formula & symmetry & expt. & theory & remark & result \\
\hline
blue gold (AuIn$_{2}$) & - & formation enthalpy -18 kcal/mol (298.15 K) & DFT (PBEsol) & - & enthalpy of formation -0.25 eV per atom \\
BaSrBiBr & R$\bar{3}$m & - & r2SCAN+D4 & - & static ε$_{r}$ 10.5 \\
Y$_{3}$IrPd$_{2}$Al$_{3}$ & P$\bar{6}$2m & - & TM & doubtful: it includes the strain energy of another functional's geometry & enthalpy of formation -0.82 eV per atom \\
SrSnSe$_{2}$ & R$\bar{3}$m & - & DFT (PBEsol) & - & c$_{33}$ 77.11 GPa; c$_{44}$ 42.07 GPa; isotropic Poisson ratio (VRH) 0.268; v$_{L}$ (polycrystal) 4.037 km/s; polycrystalline transverse sound velocity 2.275 km/s; elastic-constant Debye temperature T$_{D}$ 246.8 K \\